Simulation summary

At the HSEsol level, the neutral V_Pt defect (site 1 of 2) in Ta₂TiPt₂Se₁₀ (P1) (simulation box of 30 atoms) shows a DOS near EF (about ±0.4 eV) of 0.171 states/eV per atom.
At the r2SCAN+D3(BJ) level, Sr₆Cu₅AgZn₆ (P6̄) (remark: doubtful: the cell and its end members may not have kept one structure) shows a mixing energy relative to SrAgZn and SrCuZn in the P6̄2m structure of -1.103 meV/atom.
At the DFT (PBEsol) level, the neutral V_Mo defect (site 1 of 2) in Mo₂Ir₅Pt (Amm2) (32-atom supercell, elemental reference states) shows a defect formation energy of 2.2 eV.
According to r2SCAN+D3(BJ), Ta₂W₂S₇Te (P3m1) has a DOS near EF (about ±0.4 eV) of 0.345 states/eV per atom.
At the DFT (PBEsol) level, the neutral V_Cu defect (7-fold site) in CaCu₆Sb₄ (P3) (33-atom supercell, elemental reference states) shows a defect formation energy of -0.1 eV.
According to DFT (PBEsol), the (0 0 1) La₅RuTe₄ surface (I4/m) (6.4 Å thick film) has a DOS near EF (about ±0.2 eV) of 1.063 states/eV per atom.
According to r2SCAN+SOC, the neutral Pd_Cu defect (site 1 of 4) in Sc₃PdCu₈ (P3m1) (simulation box of 36 atoms) has a DOS near EF (about ±0.4 eV) of 0.572 states/eV per atom.
At the r2SCAN meta-GGA level, the Si_Ga defect (site 2 of 2) in In₂Ga₂P₃Sb (P1) (substituted fraction x = 1/8) shows a lattice parameter a of 4.157 Å, a b of 7.138 Å, a lattice constant c of 7.145 Å, a mean distance between the dopant and its 4 nearest neighbours of 2.375 Å and a relative change in volume per atom of 0.057 %.
According to HSE03, the (1 0 0) LaBiO₂Te surface (I4mm) (6.1 Å thick film) has a computed smallest direct gap of 0.565 eV.
At the MACE-MPA-0+D3(BJ) (machine-learned potential) level, the Sr_Ba defect in BaH₅O₃Cl (P4/nmm) (substituted fraction x = 1/4) shows a ΔE_sub of 0.2 eV.
According to r2SCAN meta-GGA, the Mn_Cr defect (site 1 of 2) in CaCr₂HfO₆ (R3) (substituted fraction x = 1/8) has a lattice parameter a of 5.278 Å, a lattice constant c of 13.71 Å, a mean distance between the dopant and its 6 nearest neighbours of 2.018 Å and a relative change in volume per atom of 0.344 %.
At the optPBE-vdW level, the (11-20) surface of BaPd2Ga (R-3m) (4.4 Å film) (remark: doubtful: it includes the strain energy of another functional's geometry) shows a surface formation energy of 0.9 J/m2.
At the r2SCAN meta-GGA level, a neutral Zn vacancy in Ba4Mg3Zn (P4/mmm) (32-atom cell, from the pure elements) shows a defect formation energy of 0.5 eV.
At the optPBE-vdW level, Cs₂KMoBr₃Cl₃ (Fmm2) (remark: doubtful: the cell and its end members may not have kept one structure) shows a mixing energy relative to Cs₂KMoBr₆ and Cs₂KMoCl₆ in the Fm3̄m structure of 3.281 meV/atom.
According to HSE06 hybrid DFT, ordered Ba₀.₅Sr₀.₅ (P3̄m1) has a DOS near EF (about ±0.2 eV) of 1.273 states/eV per atom and an average Fermi velocity of 2.486 10⁵ m/s.
At the MACE-MPA-0 (machine-learned potential) level, the (101̄0) Mn₂Ge surface (P6̄2m) (16.7 Å thick film) shows a surface formation energy of 1.6 J/m2.
According to HSE06 hybrid DFT, CsRbPbCd₂Se₄ (Cm) has a density ρ of 5.422 g/cc, a mean nearest-neighbor separation of 2.903 Å, a lattice parameter a of 16.80 Å, a b of 4.438 Å, a lattice constant c of 8.388 Å and a conventional unit cell angle β of 108.8 deg.
According to r2SCAN meta-GGA, the (100) surface of AuPb3 (I-42m) (9.0 Å film) has a DOS near EF (about ±0.2 eV) of 0.496 states/eV per atom.
According to r2SCAN meta-GGA, the (101̄0) Nb₂CoNi₃ surface (P6₃/mmc) (4.1 Å thick film) has a computed E_gap of 0.0 eV.
At the r2SCAN meta-GGA level, the As_Se defect (next to 2 Ti and 1 Zr) in a sheet of HfZrTi₂Se₈ (substituted fraction x = 1/32) shows a ΔE_sub of 1.9 eV.
According to DFT (PBEsol), the (0 0 1) Ta₂WMn surface (Pmma) (8.8 Å thick film) has a surface formation energy of 3.2 J/m2.
At the DFT (PBEsol) level, the (1 1 0) La₄Pd₂Sn₅ surface (C2/m) (12.9 Å thick film) shows a surface formation energy of 1.2 J/m2.
At the r2SCAN meta-GGA level, the neutral V_Y defect in YAu₆Al (C2/m) (32-atom supercell, elemental reference states) shows a defect formation energy of 2.9 eV.
At the rev-vdW-DF2 level, the neutral Hfᵢ defect in Hf₂Ta₂C₃ (P1̄) (35-atom supercell, elemental reference states) (remark: doubtful: it includes the strain energy of another functional's geometry) shows a defect formation energy of 7.6 eV.